We ran r2SCAN meta-GGA on Ca7SnN6 (Ibam) and found that its magnetization M is 0.0 Bohr magnetons per atom. When orthorhombic Ca₃Pd₂O₇ (Cmc2₁) is calculated with r2SCAN meta-GGA, the magnetization M is 0.0 Bohr magnetons per atom. We ran r2SCAN+U on Na2NiCrF7 (Imma) (remark: the magnetic order is undecided) and found that its magnetization M is 0.1 Bohr magnetons per atom. We ran r2SCAN meta-GGA on tetragonal Cu₂BeGeSe₄ (I-4) and found that its magnetization M is 0.0 Bohr magnetons per atom.